First-principles data

Within r2SCAN, Pd2US4 (space group I41/a) is found to have a mean net atomic charge of Pd from Bader analysis of 0.41 e, a mean net atomic charge of U from Bader analysis of 2.16 e and a mean net atomic charge of S from Bader analysis of -0.75 e.
Within r2SCAN, Rh3Si4 (space group Pnma, No. 62) is found to have a mean net atomic charge of Rh from Bader analysis of -1.06 e and a mean net atomic charge of Si from Bader analysis of 0.80 e.
Within r2SCAN+rVV10, Cl2NpS2 (space group C2/m, No. 12) is found to have a mean net atomic charge of Np from Bader analysis of 2.12 e, a mean net atomic charge of S from Bader analysis of -0.41 e and a mean net atomic charge of Cl from Bader analysis of -0.65 e.
Within r2SCAN, YNi2RuGa4 (space group R-3m) is found to have a mean net atomic charge of Y from Bader analysis of 1.66 e, a mean net atomic charge of Ni from Bader analysis of -0.45 e, a mean net atomic charge of Ru from Bader analysis of -0.69 e and a mean net atomic charge of Ga from Bader analysis of -0.02 e.